Simulation summary

DFT-r2SCAN gives PdSi in No. 62 (MnP-type structure, axes b < a < c, in shear on (010) along [100], other stresses relaxed) a d_min(Pd–Si) at peak stress (neighbor pairs of the unstrained lattice) of 2.43 Å, a d_max(Pd–Si) at peak stress over pairs that are neighbors at zero strain of 3.14 Å, a shortest Si–Si bond length at peak stress among bonds present in the unstrained crystal of 2.59 Å, a longest Si–Si bond length at peak stress (bonds as defined in the unstrained crystal) of 2.84 Å, a shortest Pd–Pd bond length at peak stress among bonds present in the unstrained crystal of 2.84 Å and a longest Pd–Pd bond length at peak stress (bonds as defined in the unstrained crystal) of 2.99 Å.